TiRh2Zn (P4/mmm); DFT (r2SCAN); states at the Fermi level 0.12 per eV per atom
AuSb3S (P2_1/m); r2SCAN+rVV10; states at the Fermi level per eV per atom of its element (Au 5d) 0.035; states at the Fermi level per eV per atom of its element (Sb 5s) 0.016; states at the Fermi level per eV per atom of its element (Sb 5p) 0.18; states at the Fermi level per eV per atom of its element (S 3p) 0.13
MgCu2-type SrAl2 (Fd-3m); DFT (r2SCAN); shear modulus 40.5 GPa; Young's modulus 96.3 GPa; Poisson ratio 0.19; density 3.33 g/cm³; hydrostatic bulk modulus 51.8 GPa; universal anisotropy index 0.00; vs observed: SrAl2 (orthorhombic, Imma): density = 3.12 g/cm³
C2H14F2Fe2N2O10S2 (P-1); r2SCAN+U+rVV10; elastic constant (C45) -7.8 GPa; elastic constant (C46) -4.4 GPa; elastic constant (C56) 1.5 GPa
Li2Ga2Se3S (C2); r2SCAN shifted to the HSE06 gap; refractive index at 589 nm (along b) 2.39; refractive index at 589 nm (at 26° from c) 2.39; refractive index at 589 nm (at 53° from a) 2.42
BaMg9Zn2 (I4_1/amd); DFT (r2SCAN); interband ε2 (0.5 eV) 90; interband ε2 (0.75 eV) 84; interband ε2 (1 eV) 73; interband ε2 (1.25 eV) 64; interband ε2 (1.5 eV) 43; interband ε2 (2 eV) 21
Mn3Fe2Ti(PO4)6 (P1); r2SCAN+U; distance to the next valence band of its spin 0.06 eV; distance to the valence top of the other spin 0.41 eV
Pd6ZnIn (P4/mmm); DFT (r2SCAN); states at the Fermi level per eV per atom of its element (Pd 4d) 0.94; states at the Fermi level per eV per atom of its element (Zn 3d) 0.019; states at the Fermi level per eV per atom of its element (In 5s) 0.22; states at the Fermi level per eV per atom of its element (In 5p) 0.14
VNi2Pd (I4/mmm); DFT (r2SCAN); log moment slope with log volume 5.89; hydrostatic bulk modulus 213 GPa
C28H28CdCl2N8 (P-1); r2SCAN+rVV10; mean electron mass 3.60 m_e
RbLiWO4 (Cc); DFT (r2SCAN); energy of formation -2.4 eV/atom
Mg6PdAu (I4/mmm); DFT (r2SCAN); electrons per atom (filled shells, Pd 4d) 9.7; band centre from the Fermi level (filled shells, Pd 4d) -3.12 eV; electrons per atom (filled shells, Au 5d) 9.8; band centre from the Fermi level (filled shells, Au 5d) -5.32 eV
HfZr3Al8 (P3m1); DFT (r2SCAN); energy of formation -0.6 eV/atom
Y3CuTe2 (C2/m); r2SCAN+rVV10; wavelength (dip in reflectance) 560 nm; reflectance (dip in reflectance) 25 %
K3CmF8 (I4/mmm); DFT (r2SCAN); field gradient Vzz (F) 12.6 ×10²¹ V/m²; field gradient's asymmetry (F) 0.10
Hf4NbAl3 (P4/mmm); DFT (r2SCAN); permittivity at 633 nm (ε1) 5.7; permittivity at 633 nm (ε2) 34